The (100) surface of ZrRuAl in Cmcm (6.1 Å film) was studied in r2SCAN, where its work function φ equals 4.14 eV.

Within r2SCAN, the (100) face of Co1 Ge1 Zr1 in P4/nmm, no. 129 (5.7 Å slab) is found to have a work function φ of 3.73 eV.

A (110) thin film of Ag1 Ga1 La1 Sc1 (thickness ≈ 13 Å, Sn substituted for the outermost Ga) was studied in HSE06, where its work function φ equals 3.20 eV.

Within HSE06, the (10-10) face of Mg5 Y1 in R32, no. 155 (8.0 Å slab) is found to have a work function φ of 3.29 eV.

The (0001) face of 9R copper (12.4 Å slab) was studied in HSEsol (remark: doubtful: the k-mesh, or the interpolation on it, may be too coarse), where its work function φ equals 4.70 eV. When Cu (Fm-3m) is measured, the work function is 4.65 eV (clean metal electrode).

Within r2SCAN, the (101) face of Ag1 Ti2 Zr3 in P4/mmm, no. 123 (11.9 Å slab) is found to have a work function φ of 3.54 eV.

The (001) face of C2 O1 Ti6 in P42/mnm, no. 136 (18.3 Å slab) was studied in HSE06, where its work function φ equals 3.15 eV.

The (11-20) face of N2 Ti1 W1 in P3m1, no. 156 (7.6 Å slab) was studied in r²SCAN+D3(BJ), where its work function φ equals 3.67 eV.